{"compound": "intermetallic Sr3Ca2Al5Sn", "space_group": "P-6m2", "system": "neutral hydrogen at an interstitial site, 33-atom cell", "method": "DFT-HSE06", "density of states within about 0.4 eV of the Fermi level [states/eV per atom]": 0.354}
{"compound": "CdHgZn3Te5", "space_group": "Cm", "system": "(010) surface, 4.4 Å film", "method": "DFT-r2SCAN", "electron affinity [eV]": 3.2}